Si(111), with one OH on each top Si atom, etch step (*Si)3Si(OH) + HCl(g) → (*Si)2SiCl(OH) + *SiH (HCl breaking the Si-Si back bond), 1.15 nm² cell
functional: HSE06-D3(BJ)//r²SCAN+rVV10
remark: not checked against measurements
ΔE_rxn from isolated reactants to product: -0.09 eV
ΔE_rxn (separated reactants → product, best site found): -0.32 eV

the reaction SiH2I2* → SiH2I* + I* on Si-terminated tetragonal WSi2(112) precovered with 9.6 CO per nm², 1.24 nm² cell
functional: optB88-vdW//rev-vdW-DF2
remark: not checked against measurements; the surface itself rearranges; the layer rearranges into a lower form than its reference; an adsorbed state may be short-lived; the layer has a lower arrangement that the search missed; the search may have missed a lower arrangement of the layer; may include a further rebuilding of the surface; the layer is metastable
ΔE of reaction with adsorbates at infinite separation: -1.49 eV

vitreous GeSe, reaction Ge-Ge + HF → Ge-F + H-Ge of one molecule with one Ge-Ge bond, typical-bond average, N = 3
functional: r²SCAN on r²SCAN+rVV10 geometries
remark: the same calculation in r2SCAN+rVV10 missed its lab check on reaction energies; a learned potential made the glass; many such bonds gave no path
energy change on reaction, starting from the free gas and the gas-free glass (negative when favoured): 0.39 eV

a-SiCN:H with 21 at.% H (modeled as Si₄₆N₃₂C₂₆H₂₈), reaction Si-C + HCl → Si-Cl + H-C of one molecule with one Si-C bond, local geometry of one 1.94 Å bond selected for an energetically low transition state: target Si linked to 2 N and 2 C, outgoing C to 4 Si with back bonds at 85°, 91° and 134° to the reacting bond
functional: r²SCAN on r²SCAN+rVV10 geometries
remark: the same calculation in r2SCAN+rVV10 missed its lab check on reaction energies; the glass is a bond-switching model; this glass's gap and easiest reactions may be those of defects
energy change on reaction, starting from the free gas and the gas-free glass (negative when favoured): 0.23 eV

α-cristobalite SiO₂(101) surface with 4.9 single silanol groups/nm², reaction O-GaEt2* + H2O2 → O-GaEt(OOH)* + C2H6 (co-reactant's ligand exchange; following O-H* + GaEt3 → O-GaEt2* + C2H6; the grafted Ga is bonded to one O and one OH of the surface), periodic cell with a 1.63 nm² cross section
functional: r²SCAN+rVV10
remark: not checked against measurements
ΔE_rxn (separated reactants → separated products): -0.93 eV
reaction energy from separated reactants to separated products at the most favorable site found: -1.16 eV
ΔE_rxn from separated reactants to products still adsorbed on the surface: -0.99 eV
gaseous product desorption energy: 0.06 eV

organosilicate glass (SiCOH) with one methyl group to each Si (modelled as Si22C22O33H66), reaction Si-CH3 + CH3OH → Si-OCH3 + CH4 of one molecule with one Si-CH3 bond, lowest found in a search over such bonds
functional: PBE0-D3(BJ) on r²SCAN+rVV10 geometries
remark: the same calculation in r2SCAN+rVV10 missed its lab check on reaction energies; the glass is a bond-switching model
E(reacted glass) + E(gas-phase by-product) − E(pristine glass) − E(gas-phase reactant): -1.28 eV

hydrogenated amorphous SiC with 42 atomic percent hydrogen (simulated as Si₄₀C₄₄H₆₀), reaction Si-CH3 + HBr → Si-Br + CH4 of one molecule with one Si-CH3 bond, typical-bond average, N = 3
functional: r²SCAN+rVV10
remark: this method missed its lab check on reaction energies; the glass is a bond-switching model
E(reacted glass) + E(gas-phase by-product) − E(pristine glass) − E(gas-phase reactant): -1.24 eV

cleavage of adsorbed Si₃H₈ to adsorbed SiH₃SiH₂SiH₂ plus adsorbed H on Ni/Si-terminated NiSi(111) precovered to 1.9 dmap per nm², 1.54 nm² cell, dmap: 1-dimethylamino-2-propoxide
functional: r²SCAN+rVV10//rev-vdW-DF2
remark: not checked against measurements; an adsorbed state may be short-lived; it may split as it lands; the layer rearranges into a lower form than its reference; the layer has a lower arrangement that the search missed
ΔE of reaction with adsorbates at infinite separation: -1.42 eV

dissociation of adsorbed HN(CH₃)₂ into N(CH₃)₂* and H* on Al-terminated NiAl(100)
functional: r²SCAN+rVV10//rev-vdW-DF2
remark: not checked against measurements
ΔE of reaction with adsorbates at infinite separation: -0.64 eV

the reaction MoNBr2* + H* → MoNBr* + HBr* on Mo/N-terminated β-Mo2N(001)
functional: RPBE//rev-vdW-DF2
remark: this method puts whole depositions too far uphill
ΔE of reaction with adsorbates at infinite separation: 1.62 eV

the reaction SiClF2* → SiClF* + F* on Mo/Si-terminated tetragonal MoSi2(110)
functional: rev-vdW-DF2
remark: not checked against measurements
ΔE of reaction with adsorbates at infinite separation: 0.65 eV

Ru(0001) with 4.0 O per nm² on its terrace, etch step *RuO3 + *O → RuO4(g) (the Ru is an adatom, and takes O from the terrace), 1.01 nm² cell
functional: RPBE//r²SCAN+rVV10
remark: not checked against measurements
ΔE_rxn with the product adsorbed in its lowest-energy form found: 0.59 eV

dissociation of adsorbed AlHCl₂ into AlCl₂* and H* on Al-terminated Ni₂Al₃(101̄1)
functional: RPBE//rev-vdW-DF2
remark: this method puts whole depositions too far uphill
ΔE of reaction with adsorbates at infinite separation: 0.03 eV

the reaction Ru(acac)2* + H* → Ru(acac)* + Hacac* on Al/Ru-terminated RuAl(110), Hacac: acetylacetone (enol), acac: acetylacetonate
functional: r²SCAN+rVV10//rev-vdW-DF2
remark: this method puts whole depositions too far uphill; the slab's lower magnetic state isn't used
ΔE of reaction with adsorbates at infinite separation: 0.83 eV

bare (110)-oriented rutile GeO₂ surface, etch step *GeBr3 + HBr(g) → *GeBr3-Br + H (on 1 O) (HBr splitting its H-Br bond; once the site has reacted with 3 HBr), periodic slab with a lateral area of 1.07 nm²
functional: r²SCAN+rVV10
remark: not checked against measurements; other bonds change too; sensitive to the slab's thickness
ΔE_rxn from isolated reactants to product: -1.84 eV

the reaction SiCl* → Cl* + Si* on Co/Si-terminated CoSi2(110)
functional: rev-vdW-DF2
remark: not checked against measurements
ΔE of reaction with adsorbates at infinite separation: 0.43 eV